Crystal  Symmetry  Case  Theory  Result
monoclinic TiPd₇  C2/m, #12  -  r2SCAN+rVV10  near-Fermi-level density of states (DOS, window half-width ≈ 0.4 eV) 0.807 states/eV per atom
tetragonal MgY₃Pd₄  P4/mmm, #123  neutral Pd-on-Mg antisite, 32-atom supercell  r2SCAN  near-Fermi-level density of states (DOS, window half-width ≈ 0.4 eV) 0.485 states/eV per atom
Ta4TiC5  R-3m  P substituting for C (site 2 of 3), 1 in 20  HSE06  near-Fermi-level density of states (DOS, window half-width ≈ 0.4 eV) 0.241 states/eV per atom
MgCo2V2O8  C2/m  -  PBEsol  near-Fermi-level density of states (DOS, window half-width ≈ 0.4 eV) 0.490 states/eV per atom; spin polarization P close to the Fermi level -81.67 %; largest single-site spin moment (m_max) 2.467 μ_B
tetragonal PdAuIn₂  P4/mmm, #123  Pt atom occupying a Pd lattice site, substitution level 1/8  r2SCAN+rVV10  near-Fermi-level density of states (DOS, window half-width ≈ 0.4 eV) 0.252 states/eV per atom
tetragonal FeCo₅Ga₂  I4/mmm, #139  Ge atom occupying a Ga lattice site, substitution level 1/8  r2SCAN+rVV10  near-Fermi-level density of states (DOS, window half-width ≈ 0.4 eV) 0.565 states/eV per atom; spin polarization P close to the Fermi level -42.60 %; net μ_spin per cell 43.24 μ_B; largest single-site spin moment (m_max) 3.083 μ_B
trigonal Hf₃Zr₃ZnBi₂  P31m, #157  neutral Zn-on-Zr antisite, 27-atom supercell  r2SCAN  near-Fermi-level density of states (DOS, window half-width ≈ 0.4 eV) 0.590 states/eV per atom
Ba2AgO3  Immm  Na substituting for Ag, 1 in 5  r2SCAN  near-Fermi-level density of states (DOS, window half-width ≈ 0.4 eV) 0.106 states/eV per atom